{"compound": "Mg7Pd2Ga2 intermetallic", "space_group": "#12", "system": "(2 2 1) face", "method": "DFT (r2SCAN)", "workfunction [eV]": 3.80}
{"compound": "yttrium gold oxide (Y3AuO)", "space_group": "#63", "system": "(1 3 0) face", "method": "r2SCAN+rVV10", "workfunction [eV]": 3.22}
{"compound": "iron aluminum boride (Fe10Al6B)", "space_group": "#162", "system": "(21-30) face", "method": "DFT (r2SCAN)", "workfunction [eV]": 4.39}
{"compound": "Hf2ZrO", "space_group": "Cmmm", "system": "(021) surface", "method": "DFT (r2SCAN)", "workfunction [eV]": 3.63}